We ran DFT (r2SCAN) on the •Ge≡Ge3 defect near the SiO2/Ge(001) interface (0.7 Å into the Ge from interface 1, total charge 0, reaction: Ge• + NH3 → Ge-NH2 + H) (remark: one path at one site in one model; the released atom ends up bonded, not free; the bonds that change differ from those named; not checked against measurements) and found that its energy of the transition state with respect to the neutral dangling bond plus free NH3 is 1.63 eV.